First-principles data

ScZr2Ni2 (P4/mbm), (100) surface, 14.5 Å film / PBEsol / density of states within about 0.2 eV of the Fermi level: 0.955 states/eV per atom
SnNi₂Zr₂ (P4₂/mnm), (100) slab, 7.0 Å thick film / HSE06 / density of states within about 0.2 eV of the Fermi level: 0.562 states/eV per atom
Ni₃Ta, slab cut parallel to the (0001) plane, ≈13 Å thick, Ni → Cu substitution at the outermost Ni sites / vdW-DF-cx / density of states within about 0.2 eV of the Fermi level: 0.984 states/eV per atom
CuNiCo₂ (I4̄m2), (100) slab, 5.3 Å thick film / HSE12s / density of states within about 0.2 eV of the Fermi level: 0.281 states/eV per atom / largest spin moment on one atom: 2.332 μB
Zn₄LaMg₂ (I4/mmm), (100) slab, 3.5 Å thick film / HISS+SOC / density of states within about 0.2 eV of the Fermi level: 0.684 states/eV per atom
alpha-tungsten monoboride (I4₁/amd), (100) slab, 6.2 Å thick film / HSEsol / density of states within about 0.2 eV of the Fermi level: 0.355 states/eV per atom
SnNi₂Y₂ (Immm), (010) slab, 11.1 Å thick film / r2SCAN / density of states within about 0.2 eV of the Fermi level: 0.671 states/eV per atom
Sc₄PS₄ (I4/m), (110) slab, 11.5 Å thick film / r2SCAN / density of states within about 0.2 eV of the Fermi level: 0.272 states/eV per atom
AlCo₂Ir (P4/mmm) / r2SCAN / density of states within about 0.2 eV of the Fermi level: 1.114 states/eV per atom / mean Fermi velocity: 2.735 10⁵ m/s
ordered W₀.₇₅Mo₀.₂₅ (I4/mmm), (100) slab, 11.1 Å thick film / HSE06 / density of states within about 0.2 eV of the Fermi level: 0.542 states/eV per atom
tetragonal SFMO (I4/m), (100) slab, 5.5 Å thick film / LDA / density of states within about 0.2 eV of the Fermi level: 0.437 states/eV per atom / spin polarisation near the Fermi level: -99.92 % / largest spin moment on one atom: 3.456 μB
Ni₂CoTe₂ (Ibam), (010) slab, 15.5 Å thick film / HISS / density of states within about 0.2 eV of the Fermi level: 0.329 states/eV per atom
Zn₉Hf₂Sc, slab cut parallel to the (100) plane, thickness t ≈ 8 Å (ordered-cell indices), Hg substitution at the outermost Zn sites / vdW-DF3-opt1 / density of states within about 0.2 eV of the Fermi level: 0.730 states/eV per atom
CuScB (Cmcm) / HSE06 / density of states within about 0.2 eV of the Fermi level: 0.241 states/eV per atom
IrRu₂ (P3̄m1), (101̄0) slab, 7.0 Å thick film / v2-sregTM / density of states within about 0.2 eV of the Fermi level: 1.270 states/eV per atom
In₄Ag₂PdLa (R3̄m) / vdW-DF3-opt1 / density of states within about 0.2 eV of the Fermi level: 0.442 states/eV per atom